ordered MgTe₀.₅S₀.₅ in R3m, rhombohedral, holes; HSE06 + SOC; thermopower S with 1e+18 carriers/cm³ at 900 K 604 μV/K; thermopower S with 1e+19 carriers/cm³ at 900 K 406 μV/K; thermopower S with 1e+20 carriers/cm³ at 900 K 211 μV/K; thermopower S with 1e+21 carriers/cm³ at 900 K 66 μV/K
NbO₂ (niobium(IV) oxide) in C2/m, monoclinic, holes; HSE06 + SOC; thermopower S with 1e+18 carriers/cm³ at 900 K -130 μV/K; thermopower S with 1e+19 carriers/cm³ at 900 K -118 μV/K; thermopower S with 1e+20 carriers/cm³ at 900 K 15 μV/K; thermopower S with 1e+21 carriers/cm³ at 900 K 169 μV/K
Ca₄AsPO in I4mm, tetragonal, holes; HSE06 + SOC; thermopower S with 1e+18 carriers/cm³ at 900 K 680 μV/K; thermopower S with 1e+19 carriers/cm³ at 900 K 483 μV/K; thermopower S with 1e+20 carriers/cm³ at 900 K 291 μV/K; thermopower S with 1e+21 carriers/cm³ at 900 K 131 μV/K
CsCl-type barium sulphide, holes; r2SCAN + SOC; thermopower S with 1e+18 carriers/cm³ at 900 K 779 μV/K; thermopower S with 1e+19 carriers/cm³ at 900 K 581 μV/K; thermopower S with 1e+20 carriers/cm³ at 900 K 384 μV/K; thermopower S with 1e+21 carriers/cm³ at 900 K 205 μV/K
Ca₅Sb₃F in I4/mcm, tetragonal, holes; r2SCAN + SOC (remark: The undoped crystal's own electrons and holes change the coefficient by 10 μV/K or more up to 10¹⁹ per cm³ at 900 K, and the second set's often at heavier doping and lower temperature too. Those values hang on the gap, and on giving electrons and holes the same relaxation time. r2SCAN usually makes a gap too narrow. HSE06 gives these bands a gap of 0.81 eV); thermopower S with 1e+18 carriers/cm³ at 900 K 200 μV/K; thermopower S with 1e+19 carriers/cm³ at 900 K 324 μV/K; thermopower S with 1e+20 carriers/cm³ at 900 K 174 μV/K; thermopower S with 1e+21 carriers/cm³ at 900 K 69 μV/K
Pb₂CdUO₆ in P2₁/c, monoclinic, holes; r2SCAN + SOC; thermopower S with 1e+18 carriers/cm³ at 900 K 765 μV/K; thermopower S with 1e+19 carriers/cm³ at 900 K 567 μV/K; thermopower S with 1e+20 carriers/cm³ at 900 K 370 μV/K; thermopower S with 1e+21 carriers/cm³ at 900 K 177 μV/K
Al2TeO6 in P42/mnm, electrons; HSE06 + SOC; thermopower S with 1e+18 carriers/cm³ at 900 K -536 μV/K; thermopower S with 1e+19 carriers/cm³ at 900 K -340 μV/K; thermopower S with 1e+20 carriers/cm³ at 900 K -158 μV/K
LaYO3 in P21/m, electrons; HSE06 + SOC; thermopower S with 1e+18 carriers/cm³ at 900 K -579 μV/K; thermopower S with 1e+19 carriers/cm³ at 900 K -381 μV/K; thermopower S with 1e+20 carriers/cm³ at 900 K -193 μV/K; thermopower S with 1e+21 carriers/cm³ at 900 K -56 μV/K